{"compound": "tetragonal ordered CaIn4.5Ga0.5", "space_group": "P4/mmm, #123", "method": "r2SCAN", "elastic constant C11 [GPa]": 55.2, "elastic constant C12 [GPa]": 37.7, "elastic constant C13 [GPa]": 33.8, "elastic constant C33 [GPa]": 59.5, "elastic constant C66 [GPa]": 20.6}
{"compound": "triclinic Hf15SiO32", "space_group": "P1, #1", "method": "r²SCAN shifted to the HSE06 gap", "direct-transition absorption onset at α = 1 × 10⁴ cm⁻¹ [eV]": 5.97, "calculated E_onset − Eg [eV]": 0.11, "direct-transition absorption onset at α = 10 × 10⁴ cm⁻¹ [eV]": 6.64, "α at 589 nm (direct transitions only) [per μm]": 0.00, "limiting efficiency of a 0.5-micrometre-thick solar cell based on the direct absorption spectrum [%]": 0.0}
{"compound": "monoclinic LaAcCuSe4", "space_group": "P2_1/m, #11", "method": "r²SCAN+rVV10", "bare plasma frequency ωpl [eV]": 3.02, "vF,rms [×10⁵ m/s]": 10.7, "ρ0λ product [×10⁻¹⁶ Ω m²]": 57.3, "minimum plasma frequency [eV]": 0.09, "maximum plasma frequency [eV]": 5.23, "resistivity scaling figure of merit ρλ for the best axis [×10⁻¹⁶ Ω m²]": 19.1}
{"compound": "orthorhombic Sc4Ga3Sn", "space_group": "Pmm2, #25", "method": "r2SCAN", "average QTAIM atomic volume of Sc [Å^3]": 12.9, "average QTAIM atomic volume of Ga [Å^3]": 27.7, "average QTAIM atomic volume of Sn [Å^3]": 32.7}